[DFT (r2SCAN)] KRbAg2ZrTe4 in No. 3: mean electron mass = 0.64 m_e
[PET-OMat-S (machine-learned potential)] BaRhIrGa2 in No. 119: elastic constant C44 = 36.70 GPa, Poisson's ratio (Hill average) = 0.220, longitudinal speed of sound in a polycrystal = 3.399 km/s, transverse speed of sound in a polycrystal = 2.037 km/s, elastic Debye temperature = 241.6 K
[PET-OMAD-S (machine-learned potential)] zinc-blende Si0.5Ge0.5, +1.2% [001] uniaxial strain: energy relative to the unstrained cell = 0.895 meV/atom, uniaxial stress, positive in tension = 1.110 GPa
[DFT (PBEsol)] TiIr2Al in Fm-3m: density of states within about 0.2 eV of the Fermi level = 1.220 states/eV per atom, mean Fermi velocity = 2.108 10⁵ m/s